With r2SCAN on HSE06 geometries, we obtain for the (Crᵢ + Ga_Si) complex in diamond cubic silicon (charge 0, spin 5/2, about C3v symmetry, nucleus: Si with 4 Si at 2.32 to 2.42 Å and 1 Cr at 2.50 Å, 2.5 Å from the atom with the most spin, mean of 3 alike) (remark: the isotropic part lacks core polarization) a ²⁹Si a_iso of 7.97 MHz and an anisotropic ²⁹Si hyperfine constant b (A∥ = a + 2b) of 0.85 MHz.